CuAlS2 (space group P-4m2)
functional: HSE06 with spin-orbit coupling
difference between the direct and fundamental band gaps (HSE06+SOC): 0.00 eV
SOC-induced band gap narrowing (HSE06): 0.02 eV

Li$_2$BaPbF$_6$ (space group Fm$\bar{3}$m, No. 225)
functional: HSE06 with spin-orbit coupling
difference between the direct and fundamental band gaps (HSE06+SOC): 0.00 eV
SOC-induced band gap narrowing (HSE06): 0.78 eV

BiCl$_3$ (space group P2$_1$/c, No. 14)
functional: HSE06 with spin-orbit coupling
difference between the direct and fundamental band gaps (HSE06+SOC): 0.17 eV
SOC-induced band gap narrowing (HSE06): 0.69 eV

Cs$_3$AuC$_4$ (space group R$\bar{3}$m, No. 166)
functional: HSE06 with spin-orbit coupling
difference between the direct and fundamental band gaps (HSE06+SOC): 0.02 eV
SOC-induced band gap narrowing (HSE06): 0.07 eV

Al$_2$Se$_3$ (space group Pna2$_1$, No. 33)
functional: HSE06 with spin-orbit coupling
difference between the direct and fundamental band gaps (HSE06+SOC): 0.00 eV
SOC-induced band gap narrowing (HSE06): 0.05 eV

HfNH (space group F$\bar{4}$3m, No. 216)
functional: HSE06 with spin-orbit coupling
difference between the direct and fundamental band gaps (HSE06+SOC): 0.19 eV
SOC-induced band gap narrowing (HSE06): 0.00 eV

K$_2$BiScTe$_4$ (space group P2/c, No. 13)
functional: HSE06 with spin-orbit coupling
difference between the direct and fundamental band gaps (HSE06+SOC): 0.07 eV
SOC-induced band gap narrowing (HSE06): 0.86 eV

NaCuTe (space group P4/nmm)
functional: HSE06 with spin-orbit coupling
difference between the direct and fundamental band gaps (HSE06+SOC): 0.00 eV
SOC-induced band gap narrowing (HSE06): 0.23 eV

Ra$_2$AcSbO$_6$ (space group R$\bar{3}$, No. 148)
functional: HSE06 with spin-orbit coupling
difference between the direct and fundamental band gaps (HSE06+SOC): 0.38 eV
SOC-induced band gap narrowing (HSE06): 0.23 eV

BaSrCaP$_2$ (space group P3m1, No. 156)
functional: HSE06 with spin-orbit coupling
difference between the direct and fundamental band gaps (HSE06+SOC): 0.00 eV
SOC-induced band gap narrowing (HSE06): 0.00 eV

PbBi$_2$Se$_4$ (space group R$\bar{3}$m, No. 166)
functional: HSE06 with spin-orbit coupling
difference between the direct and fundamental band gaps (HSE06+SOC): 0.00 eV
SOC-induced band gap narrowing (HSE06): 0.69 eV

Cu$_3$PtTe$_2$I$_3$ (space group P3m1, No. 156)
functional: HSE06 with spin-orbit coupling
difference between the direct and fundamental band gaps (HSE06+SOC): 0.40 eV
SOC-induced band gap narrowing (HSE06): 0.28 eV